Calculated properties

With r2SCAN, we obtain for ZnRuNb6 in Pm-3 an electrons per atom (filled shells, Nb 4d) of 4.3, a band centre from the Fermi level (filled shells, Nb 4d) of -2.08 eV, an electrons per atom (filled shells, Ru 4d) of 7.2, a band centre from the Fermi level (filled shells, Ru 4d) of -2.70 eV, an electrons per atom (filled shells, Zn 3d) of 9.9 and a band centre from the Fermi level (filled shells, Zn 3d) of -7.11 eV.
With r2SCAN, we obtain for PbAg2BaF8 in I-4 a mean Bader charge (Ag) of 0.82 e, a mean Bader charge (Ba) of 1.74 e, a mean Bader charge (Pb) of 2.47 e and a mean Bader charge (F) of -0.73 e.
With r2SCAN, we obtain for Ni2LaGe2 in I4/mmm a volume of 17 Å³/atom.
With r2SCAN+rVV10, we obtain for PaBi2Na2Se6 in C2/m an electron mass (at 2° from a) of 0.64 m_e, an electron mass (along b) of 1.1 m_e and an electron mass (at 2° from the normal to the ab plane) of 5.2 m_e.
With r2SCAN, we obtain for AuRh5La8 in I-4 a bulk modulus of 59 GPa.
With r2SCAN, we obtain for GaRhNb in P-62m a permittivity at 633 nm (ε1) of 10 and a permittivity at 633 nm (ε2) of 33.
Calculations on PtMgTeO6 in P42nm with r2SCAN shifted to the HSE06 gap yield a refractive index at long wavelengths of 2.22, an electronic permittivity of 4.94, a refractive index at 589 nm of 2.31, a birefringence at long wavelengths of 0.204, a birefringence at 589 nm of 0.228 and an onset of direct absorption at 1 per μm of 3.49 eV.
With r2SCAN+U, we obtain for strontium ferrate(IV) in C2/m an energy above hull of 148 meV/atom and a density of 4.42 g/cm³. In the lab, SrFeO3 (perovskite, Pm-3m) shows a density of 5.488 g/cm³ (from unit-cell volume).
With r2SCAN, we obtain for the 197Au Mössbauer spectrum of ZnAuCuNi in F-43m a quadrupole splitting (Au) of 0.00 mm/s.
Calculations on GaY4S3 in I4/mmm with r2SCAN yield a shear modulus of 55.7 GPa, a Young's modulus of 137 GPa, a Poisson ratio of 0.23, a density of 4.84 g/cm³, a hydrostatic bulk modulus of 84.2 GPa and a universal anisotropy index of 0.76.
Calculations on PmAsO4 in I41/amd with HSE06 (remark: 4f levels left out) yield a theoretical band gap of 6.1 eV.
With r2SCAN, we obtain for Sc4GeSiN2 in P-6m2 an elastic constant (C11) of 240 GPa, an elastic constant (C12) of 68.4 GPa, an elastic constant (C13) of 78.3 GPa, an elastic constant (C33) of 268 GPa and an elastic constant (C44) of 98.7 GPa.
With r2SCAN+rVV10, we obtain for C5H12CuIN2S in P-1 an electrons per atom (filled shells, N 2p) of 3.1, a band centre from the valence band top (filled shells, N 2p) of -6.27 eV, an electrons per atom (filled shells, H 1s) of 0.6, a band centre from the valence band top (filled shells, H 1s) of -6.82 eV, an electrons per atom (filled shells, Cu 3d) of 9.8 and a band centre from the valence band top (filled shells, Cu 3d) of -1.34 eV.
With r2SCAN, we obtain for Rb3ScP2O8 in P-3m1 a distance to the next valence band of 0.00 eV.
With r2SCAN, we obtain for Ga3AuBa in Cmcm a resistivity times mean free path along worst axis of 21.4 ×10⁻¹⁶ Ω m².
With r2SCAN, we obtain for GaPtMnCr in F-43m a magnetisation of 0.20 T and a spin polarisation at Fermi level of -54 %.
Calculations on PuTlCsO4 in Imma with r2SCAN yield a distance to the next valence band of its spin of 0.03 eV.
With r2SCAN+rVV10, we obtain for Au2BaGeSe3S in P1 an electron mass (at 10° from [01−1]) of 0.40 m_e, an electron mass (at 13° from a) of 0.46 m_e and an electron mass (at 8° from [1−1−1]) of 0.58 m_e.
With r2SCAN shifted to the HSE06 gap, we obtain for kesterite ZnAg2GeSe4 a theoretical onset above band gap of 0.13 eV, an onset of direct absorption at 10 per μm of 2.35 eV, a direct absorption at 589 nm of 6.7 per μm and an efficiency of an ideal solar cell 0.5 μm thick by direct absorption of 29.6 %.
Calculations on Al3CrO6 in Pc with r2SCAN+U yield a distance to the next valence band of its spin of 0.00 eV.
With r2SCAN+rVV10, we obtain for SrBaSb2 in P-62m a formation energy of -1.2 eV/atom.
With r2SCAN, we obtain for OsBeCaO5 in C2/c a sizes of spin moments (with spin-orbit coupling, Os) of 0.73 μB.
Calculations on K2OsO2Cl4 in I4/mmm with r2SCAN + spin-orbit coupling yield a valence spin splitting of 0.00 meV, a valence spin splitting coefficient α of 0.00 eV Å, a conduction spin splitting of 0.00 meV and a conduction spin splitting coefficient α of 0.00 eV Å.
Calculations on C7H12AgN5S3 in P-1 with r2SCAN+rVV10 yield an energy above hull of 133 meV/atom, a cohesive energy of 4.33 eV/atom and a density of 2.19 g/cm³.